Computed values

KSH (space group P2_1/m) was studied in r2SCAN, where its rms displacement at 298 K (S, a) equals 0.176 Å, its rms displacement at 298 K (S, b) equals 0.176 Å and its rms displacement at 298 K (S, c) equals 0.170 Å.